{"compound": "intermetallic Ru3PdGa4", "space_group": "No. 47", "method": "r2SCAN", "elastic constant (C44) [GPa]": 104, "elastic constant (C55) [GPa]": 95.6, "elastic constant (C66) [GPa]": 108}
{"compound": "iron titanium vanadium oxide FeTiV4O12", "space_group": "No. 5", "method": "r²SCAN+U", "elastic constant (C44) [GPa]": 42.8, "elastic constant (C55) [GPa]": 32.5, "elastic constant (C66) [GPa]": 47.7, "elastic constant (C15) [GPa]": -2.6, "elastic constant (C25) [GPa]": -20.1, "elastic constant (C35) [GPa]": -16.4}
{"compound": "C8H4N2", "space_group": "No. 14", "method": "r²SCAN+rVV10", "elastic constant (C11) [GPa]": 16.3, "elastic constant (C12) [GPa]": 13.5, "elastic constant (C13) [GPa]": 8.2, "elastic constant (C22) [GPa]": 34.9, "elastic constant (C23) [GPa]": 9.0, "elastic constant (C33) [GPa]": 16.1}
{"compound": "Al2Cu2Te3S", "space_group": "No. 5", "method": "r²SCAN+rVV10", "elastic constant (C46) [GPa]": 0.1}
{"compound": "Zr2Pd3", "space_group": "Cmcm", "method": "r2SCAN", "elastic constant (C11) [GPa]": 240, "elastic constant (C12) [GPa]": 111, "elastic constant (C13) [GPa]": 100, "elastic constant (C22) [GPa]": 238, "elastic constant (C23) [GPa]": 118, "elastic constant (C33) [GPa]": 228}
{"compound": "intermetallic V8Mo3", "space_group": "No. 12", "method": "r2SCAN", "elastic constant (C44) [GPa]": 54.4, "elastic constant (C55) [GPa]": 74.0, "elastic constant (C66) [GPa]": 47.1, "elastic constant (C15) [GPa]": 5.4, "elastic constant (C25) [GPa]": -27.3, "elastic constant (C35) [GPa]": 18.2}
{"compound": "LaFeCoP2", "space_group": "I-4m2", "method": "r2SCAN", "elastic constant (C11) [GPa]": 290, "elastic constant (C12) [GPa]": 79.0, "elastic constant (C13) [GPa]": 89.6, "elastic constant (C33) [GPa]": 163, "elastic constant (C44) [GPa]": 75.1, "elastic constant (C66) [GPa]": 121}
{"compound": "Au2Zn5", "space_group": "C2/c", "method": "r2SCAN", "elastic constant (C11) [GPa]": 128, "elastic constant (C12) [GPa]": 87.8, "elastic constant (C13) [GPa]": 89.4, "elastic constant (C22) [GPa]": 140, "elastic constant (C23) [GPa]": 103, "elastic constant (C33) [GPa]": 117}
{"compound": "NH4V(NH3)O(PO4)", "space_group": "P21", "method": "r²SCAN+U+rVV10", "elastic constant (C46) [GPa]": 10.5}
{"compound": "SnCdSbAs", "space_group": "No. 9", "method": "r²SCAN+rVV10", "elastic constant (C46) [GPa]": -0.3}
{"compound": "intermetallic WCr4Ir", "space_group": "No. 216", "method": "r2SCAN", "elastic constant (C11) [GPa]": 364, "elastic constant (C12) [GPa]": 236, "elastic constant (C44) [GPa]": 154}
{"compound": "Cu3Te2O6Br2", "space_group": "No. 12", "method": "r²SCAN+rVV10", "elastic constant (C11) [GPa]": 80.9, "elastic constant (C12) [GPa]": 26.0, "elastic constant (C13) [GPa]": 23.5, "elastic constant (C22) [GPa]": 195, "elastic constant (C23) [GPa]": 11.4, "elastic constant (C33) [GPa]": 30.7}